## antipolar orthorhombic (Pbca) HfO$_{2}$ where Sr occupies 3.12% of the cation sites and the O sublattice has 1.56% compensating and 3.12% uncompensated vacancies, cell and ions relaxed to zero stress, single Hf$_{31}$SrO$_{61}$ SQS cell
r2SCAN+rVV10 results
effective CN of Sr: 6.3
mean Sr bond length: 2.449 angstrom
effective CN of Hf: 6.5
mean Hf bond length: 2.126 angstrom
effective CN of O: 3.4
mean O bond length: 2.127 angstrom